According to DFT (PBEsol), a neutral S vacancy in GeS (R3m) (32-atom cell, S-rich) (remark: doubtful) has a ΔEf of 2.0 eV.

According to r2SCAN meta-GGA, a neutral Si-on-N antisite (site 2 of 4) in MgZnSi2N4 (P21) (32-atom cell) has a computed width of the largest electronic gap close to EF of 2.086 eV and a computed electronic gap between occupied and empty levels of 0.434 eV.

According to PBE+D3(BJ), a neutral native indium interstitial (In_i) in ordered InSe0.5S0.5 (R3m, No. 160) (28-atom cell) has a max. displacement of host atoms of 0.511 Å.

At the PET-OMAD-S (machine-learned potential) level, In3Ga2As5 (Cm) shows a lowest q = 0 optical phonon frequency ν_opt (minus sign if imaginary) of 46.75 cm⁻¹.